Computed values

* Y2GeBr2 (P-3m1), on the lattice of La2GeBr2: r2SCAN+D3(BJ) calculated Eg 0.86 eV
* NaCrS2 (#164): r2SCAN+SOC calculated Eg 1.63 eV
* EuPdRuGe2 (#119): PBEsol+SOC calculated Eg 0.00 eV
* NaAu3ZrTe4 (#111), -2.4% biaxial strain in the (100) plane: DD-r2SCANH calculated Eg 1.46 eV